We ran r²SCAN+rVV10 on wurtzite AlN with Fe on 8.33% of the cation sites (stress-free, one quasi-random Al44Fe4N48 cell) and found that its static permittivity perpendicular to c (at fixed strain) is 8.26 and its static permittivity along c (at fixed strain) is 9.77.